the elementary step CH2CC* + * → CHCC* + H* on Ru(10-15) was studied in rev-vdW-DF2 (remark: this method missed its lab check), where its activation energy (Ea) relative to the adsorbed reactant state equals 0.85 eV.